Formula, Case, Functional, Remark, "ΔQ relative to Ti self-diffusion (ΔEm − Eb, vacancy mechanism, Eb > 0 for attraction) [eV]"
Be substituted at the Ti position in non-crystalline TiB2, unweighted average over sites, PBEsol on r2SCAN geometries, not checked against measurements; a learned potential made the glass; some hops differ from the host atom's; some hops end in hardly any well; sites were chosen for an easy hop of the host's atom, -1.43